[r2SCAN+rVV10] Fm-3m ZrO2(111) on P21/c Ba2Bi2O5(100): work of interfacial separation = 1.02 J/m2, d_min (film–substrate) = 2.00 Å, interfacial dipole shift = 1.35 eV
[r2SCAN+rVV10] In(101) [I4/mmm]/Cu2O(111) [Pn-3m] (remark: this method failed a lab check: work of separation): work of interfacial separation = 1.28 J/m2
[r2SCAN with HSE06 band edges] crystalline NbN on amorphous HfSiO4 with 7 O/nm² between them (remark: a learned potential made the glass; doubtful): barrier height Φ_Bp = 2.63 eV
[r2SCAN+rVV10 with HSE06 band edges] Pm-3m TaIr3(100) on P-3m1 La2O3(0001) (remark: this method failed a lab check: a barrier's change between two metals on one substrate): barrier height Φ_Bn = 1.80 eV, barrier height Φ_Bp = 3.48 eV
[HSE06 with r2SCAN's spin-orbit shift] MoS2/ZrS3 bilayer: theoretical E_g(bottom layer) = 2.013 eV, theoretical E_g(top layer) = 2.074 eV
[r2SCAN+rVV10] LaH2(111) [Fm-3m]/CaF2(111) [Fm-3m] (remark: this method failed a lab check: work of separation): work of interfacial separation = 1.11 J/m2
[r2SCAN+rVV10] ZnSe(100) [F-43m]/SiO2(110) [I-42d]: d_min (film–substrate) = 1.84 Å
[r2SCAN with HSE06 band edges] Ta3B4 contact on Ga2AsP(001) (remark: this method failed its lab check): barrier height Φ_Bn = 1.21 eV, barrier height Φ_Bp = 0.60 eV
[DFT-r2SCAN] Pt_Ti substitutional defect at the interface between Ti5Si3(10-11) and Si(001), 0.56×10¹⁴ cm⁻² (remark: another sort of site lies lower; a nearly equal site gives another shift; an idealized interface; this method failed its lab check): ΔΦ_Bn (doped − undoped) = 0.07 eV
[r2SCAN+rVV10 with HSE06 band edges] I4/mcm Ni2B(110) on Fd-3m Ge(111) (remark: this method failed a lab check: a barrier's change between two metals on one substrate): barrier height Φ_Bn = 0.28 eV, barrier height Φ_Bp = 0.39 eV
[r2SCAN+rVV10] Hf(0001) [P6_3/mmc]/InN(11-20) [P6_3mc] (remark: this method failed a lab check: work of separation): work of interfacial separation = 4.69 J/m2
[r2SCAN+rVV10 with HSE06 band edges] SrGa4(101) [I4/mmm]/AlF3(11-20) [R-3c] (remark: this method failed a lab check: a barrier's change between two metals on one substrate): barrier height Φ_Bn = 1.68 eV, barrier height Φ_Bp = 9.07 eV
[r2SCAN+rVV10 with HSE06 band edges] Pt(111) on brookite-structured TiO2(001): barrier height Φ_Bn = 0.92 eV; vs measured: Pt on TiO2 (rutile): Schottky barrier for electrons = 0.5 eV (n-type, in air)
[DFT-HSE06] O as an interstitial at the interface of NiSi0.5Ge0.5(010) on Si0.5Ge0.5(001), 1.62×10¹⁴ per cm² (remark: another sort of site lies lower; an idealized interface; the same calculation in r2SCAN failed its lab check): electron barrier height = 0.77 eV, p-type Schottky barrier height = 0.15 eV
[r2SCAN+rVV10 with HSE06 band edges] monolayer HfSe2 on TiC(100) (remark: this method failed a lab check: a barrier's change between two contacts, against spectra): barrier height Φ_Bn = 0.234 eV, barrier height Φ_Bp = 0.902 eV
[r2SCAN+rVV10] SiC(100) [F-43m]/Ca3PN(100) [Pm-3m]: work of interfacial separation = 2.83 J/m2, d_min (film–substrate) = 1.64 Å, interfacial dipole shift = 3.18 eV
[r2SCAN+rVV10] Cmcm BaPd(010) on Fm-3m TaN(100): work of interfacial separation = 0.86 J/m2, d_min (film–substrate) = 2.83 Å, contact potential V_c = -0.94 eV
[DFT-r2SCAN] amorphous Ga2O3 in contact with Si3Ge (remark: a learned potential made the glass; this method failed its lab check): dielectric layer mass density = 4.987 g/cm³, electronic dielectric constant of the gate insulator = 3.396
[HSE06+SOC] GaP0.6875Sb0.3125/In0.125Ga0.875As on GaAs(001): CBO (second layer relative to the first layer) = -0.465 eV, VBO (first layer relative to the second layer) = 0.099 eV, theoretical E_g(first layer) = 1.456 eV, theoretical E_g(second layer) = 1.089 eV
[HSE06 with r2SCAN's spin-orbit shift] MoSeS/WSeTe bilayer: theoretical E_g(bottom layer) = 1.493 eV, theoretical E_g(top layer) = 1.938 eV
[r2SCAN+rVV10 with HSE06 band edges] Pm-3m SrZrO3(100) on Fm-3m PbTe(100): VBO (film relative to the substrate) = -2.13 eV
[r2SCAN with HSE06 band edges] YGa6 contact on SiGe(110) (remark: this method failed its lab check): barrier height Φ_Bn = 0.60 eV, barrier height Φ_Bp = 0.43 eV
[r2SCAN+rVV10] LaOF(001) [P4/nmm]/Rh(100) [Fm-3m] (remark: this method missed its lab check): out-of-plane high-frequency dielectric constant of the film = 3.15
[HSE06+SOC] AlN/AlGaN (18.75% Al) grown on GaN(0001): CBO (second layer relative to the first layer) = -1.148 eV, theoretical E_g(first layer) = 5.080 eV, theoretical E_g(second layer) = 3.572 eV